DFT results

## Ti3ReS4Se4 (P-6m2)
DFT (LDA) results
density of states within about 0.4 eV of the Fermi level: 0.486 states/eV per atom

## Hf3NbO8 (P-4m2), at 6 GPa
LAK results
remark: doubtful
density of states within about 0.4 eV of the Fermi level: 0.260 states/eV per atom

## TiNbSi$_{4}$ (C2/m, No. 12)
DFT-PBE results
density of states within about 0.4 eV of the Fermi level: 0.387 states/eV per atom

## WTi$_{2}$Ta$_{3}$N$_{6}$ (P3, No. 143), +1.2% biaxial strain in the (0001) plane
DFT-PBE results
density of states within about 0.4 eV of the Fermi level: 0.143 states/eV per atom
energy relative to the unstrained cell: 6.274 meV/atom
mean in-plane stress, positive in tension: 7.583 GPa